## thermal atomic layer deposition of NiSi on the Ni/Si-terminated NiSi(010) surface (axes b < a < c) using NiCl2 followed by SiH2Cl2, doses: 10 Pa for 2 s then 100 Pa for 10 s, with 5 s purges
a mean-field microkinetic model on r2SCAN+rVV10//rev-vdW-DF2 (worse than guessing on published processes) results
remark: this model missed its lab check; growth may be false or begin too cold, as the functionals may put it too far downhill; growth from the precursor alone may be false; some by-products' volatility is assumed; saturation is unsure, as dense layers rebuild the surface; self-limited growth; the amount may depend on the film's assumed reach; the deposit may be partly another silicide or the metal
net growth per cycle (GPC) of Ni at 100 °C: 10 atoms/nm²
net growth per cycle (GPC) of Si at 100 °C: 7.5 atoms/nm²

## Ni grown by thermal ALD on Ni(111) from Ni(dmap)2/O3, doses: 10 Pa for 2 s then 100 Pa for 10 s, with 5 s purges, dmap: 1-dimethylamino-2-propoxide
a mean-field microkinetic model on rev-vdW-DF2 (worse than guessing on published processes) results
remark: this model missed its lab check; the growth of metal is probably false, as such processes give oxides; may miss an oxide, with no Hubbard U; the model has no sink for the precursor's carbon, so any that stays limits growth; saturation is unsure, as dense layers rebuild the surface; unlimited, CVD-like growth from an endless supply of gas, with solid C favoured
net growth per cycle (GPC) of Ni at 300 °C: 43 atoms/nm²
net growth per cycle (GPC) of Ni at 400 °C: 70 atoms/nm²